First-principles data

[r²SCAN] amorphous Ga₂O₃ (a-Ga₂O₃), O atom (neighbours Ga at 1.77 Å (which has 4 O), Ga at 1.83 Å (4 O), Ga at 2.19 Å (6 O); 3.29 Å from the defect) at an O vacancy holding one H (charge +1; as H on metal; the missing O was bonded to 3 Ga; nearest metals Ga at 1.7 Å, Ga at 1.9 Å, Ga at 2.8 Å, Ga at 2.9 Å and Ga at 3.2 Å) (remark: such values missed their lab check; a learned potential made the glass): ¹⁷O quadrupole coupling constant (C_Q) = 5.32 MHz, quadrupolar asymmetry = 0.79
[r²SCAN] amorphous oxide of In and Ga in the atomic ratio 1:1, O atom (bonded to 2 In and 1 Ga at 1.86 to 2.06 Å), no defects, quench #7 (remark: such values missed their lab check; a learned potential made the glass): ¹⁷O quadrupole coupling constant (C_Q) = 5.41 MHz, quadrupolar asymmetry = 0.10
[HSE06 on r2SCAN geometries] amorphous oxide of Ga and Zn in the atomic ratio 5:1, O atom (bonded to 3 Ga; 1.81 Å from the defect) at an O vacancy (charge 0; the missing O was bonded to 3 Ga; nearest metals Ga at 1.5 Å, Ga at 1.5 Å, Ga at 2.0 Å, Ga at 3.2 Å and Zn at 3.3 Å) (remark: such values missed their lab check; a learned potential made the glass): ¹⁷O quadrupole coupling constant (C_Q) = -5.78 MHz
[r²SCAN] amorphous Ga-Zn oxide (Ga:Zn = 1:1), O atom (neighbours Ga at 1.86 Å (which has 4 O), Ga at 1.94 Å (4 O), Zn at 2.10 Å (4 O), Zn at 2.25 Å (5 O); 2.4 Å from the defect) at an O vacancy holding one H (charge +1; as H on metal; the missing O was bonded to 1 Ga and 2 Zn; nearest metals Zn at 2.0 Å, Ga at 2.1 Å, Zn at 2.3 Å, Ga at 2.9 Å and Ga at 3.2 Å) (remark: such values missed their lab check; a learned potential made the glass; the sign means little, as η is near 1): ¹⁷O quadrupole coupling constant (C_Q) = 2.07 MHz, quadrupolar asymmetry = 0.84
[HSE06 on r2SCAN geometries] amorphous oxide of In and Ga in the atomic ratio 2:1, O atom (bonded to 2 In and 1 Ga; 2.86 Å from the defect) at interstitial H (charge -1; as H on metal; nearest metals Ga at 1.6 Å, In at 2.1 Å, Ga at 3.0 Å, Ga at 3.1 Å and Ga at 3.4 Å) (remark: such values missed their lab check; a learned potential made the glass; usually not the lowest form at this charge): ¹⁷O quadrupole coupling constant (C_Q) = 5.52 MHz
[HSE06 on r2SCAN geometries] a-InGaZnO (In:Ga:Zn = 2:1:3), O atom (bonded to 2 Ga and 1 Zn at 1.82 to 2.01 Å), no defects, quench #3 (remark: such values missed their lab check; a learned potential made the glass): ¹⁷O quadrupole coupling constant (C_Q) = 5.66 MHz
[LAK on r2SCAN geometries] a-InGaZnO (In:Ga:Zn = 2:1:1), O atom (bonded to 2 In and 1 Ga; 3.34 Å from the defect) at an O vacancy (charge +2; the missing O was bonded to 1 In and 2 Ga; nearest metals Ga at 1.7 Å, Ga at 2.2 Å, In at 2.3 Å, Zn at 3.1 Å and In at 3.3 Å) (remark: such values missed their lab check; a learned potential made the glass; includes a lasting rearrangement of the glass): ¹⁷O quadrupole coupling constant (C_Q) = 4.91 MHz
[r²SCAN] amorphous In-Ga-Zn oxide (In:Ga:Zn = 1:4:1), O atom (bonded to 1 In, 1 Ga and 1 Zn; 2.64 Å from the defect) at an O vacancy holding two H (charge 0; as two H on metals; the missing O was bonded to 1 In, 1 Ga and 2 Zn; nearest metals Zn at 1.9 Å, Zn at 2.0 Å, In at 2.2 Å, Ga at 2.3 Å and Ga at 3.6 Å) (remark: such values missed their lab check; a learned potential made the glass; includes a lasting rearrangement of the glass): ¹⁷O quadrupole coupling constant (C_Q) = 4.00 MHz, quadrupolar asymmetry = 0.33